According to r²SCAN+rVV10, I41/amd Mo2N(001) on P63/mmc AuSn(10-10) has a W_sep of 2.25 J m⁻², a closest atomic contact across the interface of 2.58 Å and a ΔΦ (Mo2N relative to AuSn) of -0.762 eV.
At the r²SCAN+rVV10 level, P4/mmm TiAl(110) on P63/mmc Ti(10-11) shows a W_sep of 3.87 J m⁻², a closest atomic contact across the interface of 2.68 Å and a ΔΦ (TiAl relative to Ti) of 0.195 eV.
According to r²SCAN+rVV10, rhombohedral BaTiO3(11-20) on top of tetragonal CaCrO4(101) has a W_sep of 1.02 J m⁻², a closest atomic contact across the interface of 2.10 Å and an interface dipole potential of -0.773 eV.
At the r²SCAN+rVV10 level, cubic ZrO2(111) on top of hexagonal K3P(0001) shows a W_sep of 0.365 J m⁻², a closest atomic contact across the interface of 2.74 Å and an interface dipole potential of 1.11 eV.
At the r²SCAN+rVV10 level, R-3m Ti5Al2C3(0001) on P21/m HfS3(001) (remark: this method failed a lab check: work of separation) shows a W_sep of 3.88 J m⁻².
At the r²SCAN+rVV10 level, P21/c Pt5Se4(001) on R-3m Y2C(0001) shows a W_sep of 2.87 J m⁻², a closest atomic contact across the interface of 2.71 Å and a ΔΦ (Pt5Se4 relative to Y2C) of 1.40 eV.
According to r²SCAN+rVV10, cubic Pt(100) on top of cubic Ir2P(100) has a W_sep of 5.61 J m⁻², a closest atomic contact across the interface of 2.76 Å and a ΔΦ (Pt relative to Ir2P) of 0.660 eV.
According to r²SCAN+rVV10, cubic GaN(110) on top of cubic Li2S(110) has a W_sep of 0.906 J m⁻², a closest atomic contact across the interface of 2.07 Å and an interface dipole potential of 0.666 eV.
At the r²SCAN+rVV10 level, hexagonal Zr3Al3C5(0001) on top of tetragonal TiAl3(001) shows a W_sep of 2.79 J m⁻², a closest atomic contact across the interface of 2.59 Å and a ΔΦ (Zr3Al3C5 relative to TiAl3) of -1.51 eV.
According to r²SCAN+rVV10, cubic BaZrO3(110) on top of orthorhombic MgB7(011), fit 2 has a W_sep of 1.98 J m⁻², a closest atomic contact across the interface of 1.48 Å and an interface dipole potential of -1.91 eV.
According to r²SCAN+rVV10, cubic GaP(110) on top of cubic ZnS(110) has a W_sep of 1.67 J m⁻², a closest atomic contact across the interface of 2.32 Å and an interface dipole potential of 0.0397 eV.
At the r²SCAN+rVV10 level, F-43m GaP(110) on P-3m1 Rb2PtC2(10-10) shows a W_sep of 0.316 J m⁻², a closest atomic contact across the interface of 3.40 Å and an interface dipole potential of 2.20 eV.
According to r²SCAN+rVV10, cubic Ti2C(100) on top of cubic LaMg2(100) has a W_sep of 2.22 J m⁻², a closest atomic contact across the interface of 2.86 Å and a ΔΦ (Ti2C relative to LaMg2) of 0.265 eV.
At the r²SCAN+rVV10 level, cubic NbN(100) on top of cubic Mg2Si(111) (remark: this method failed a lab check: work of separation) shows a W_sep of 0.979 J m⁻².
At the r²SCAN+rVV10 level, bilayer TaFeSe3 (remark: this method failed a lab check: work of separation) shows a work of separation W_sep of 0.315 J m⁻².
According to r²SCAN+rVV10, P6/mmm TaB2(0001) on P-3m1 SrMg2N2(0001) (remark: this method failed a lab check: work of separation) has a W_sep of 1.32 J m⁻².
According to r²SCAN+rVV10, P63/mcm Hf5Ge3(10-11) on Fm-3m CoSi2(110), fit 3 has a W_sep of 3.36 J m⁻², a closest atomic contact across the interface of 2.39 Å and a ΔΦ (Hf5Ge3 relative to CoSi2) of -1.34 eV.
At the r²SCAN+rVV10 level, cubic ZrN(100) on top of cubic Tl2PtCl6(100) (remark: this method failed a lab check: work of separation) shows a W_sep of 0.840 J m⁻².
At the r²SCAN+rVV10 level, cubic Yb(100) on top of tetragonal BaMoO4(001) (remark: this method failed a lab check: work of separation) shows a W_sep of 1.86 J m⁻².
At the r²SCAN+rVV10 level, P212121 ZnO2H2(001) on P42/mnm TiO2(100) shows a W_sep of 1.40 J m⁻², a closest atomic contact across the interface of 1.92 Å and an interface dipole potential of -0.380 eV.
At the r²SCAN+rVV10 level, tetragonal GeO2(100) on top of monoclinic As2Te3(001) shows a W_sep of 0.216 J m⁻², a closest atomic contact across the interface of 2.93 Å and an interface dipole potential of 0.614 eV.
At the r²SCAN+rVV10 level, hexagonal Zn(0001) on top of monoclinic La2Si2O7(001) (remark: this method failed a lab check: work of separation) shows a W_sep of 0.661 J m⁻².
According to r²SCAN+rVV10, cubic Na(100) on top of orthorhombic NbB(010) has a W_sep of 1.21 J m⁻², a closest atomic contact across the interface of 3.21 Å and a ΔΦ (Na relative to NbB) of -1.45 eV.
According to r²SCAN+rVV10, hexagonal YCuO2(10-10) on top of cubic Si(100) has a W_sep of 1.44 J m⁻², a closest atomic contact across the interface of 1.63 Å and an interface dipole potential of -1.02 eV.